Simulation summary

| Compound | Symmetry | System | Method | Result |
|---|---|---|---|---|
| triclinic iron(II) pyroborate | P-1 | neutral vacant O site (site 2 of 5), 36-atom supercell | DFT-PBEsol | density of states within about 0.4 eV of the Fermi level 0.283 states/eV per atom; spin polarisation near the Fermi level -85.33 %; net spin moment of the cell 31.93 μB; largest spin moment on one atom 3.538 μB |
| W2Pt3Pd | Pmm2 | (110) surface, 9.0 Å film | DFT-HSE06 | calculated band gap 0.0 eV |
| monoclinic InGa<sub>2</sub>Al<sub>2</sub>P<sub>5</sub> | Cm | - | HISS | calculated smallest direct gap 2.885 eV; hole mass (harmonic mean over directions) 0.316 m_e |
| GeSi13C2 | Cm | neutral Si vacancy (site 3 of 10), 32-atom cell | DFT-PBEsol | density of states within about 0.4 eV of the Fermi level 0.171 states/eV per atom |
| monoclinic TiTa<sub>5</sub>W<sub>6</sub> | C2/m | neutral interstitial O atom, 24-atom supercell | DFT-r2SCAN | largest shift of a host atom 0.337 Å |
| trigonal PtCu<sub>2</sub>Al<sub>2</sub>(11-20) slab | P3m1 | 4.1 Å slab | DFT-PBEsol | work function 4.5 eV |
| Sc2CoSnO6 | R3 | - | r2SCANh | calculated widest gap near the Fermi level 3.496 eV; calculated gap between filled and empty levels 3.496 eV; largest spin moment on one atom 2.674 μB |
| monoclinic BaH<sub>4</sub>O<sub>2</sub>Br<sub>2</sub>(001) slab | C2/c | 11.4 Å slab | HSE12s | electron affinity 1.7 eV |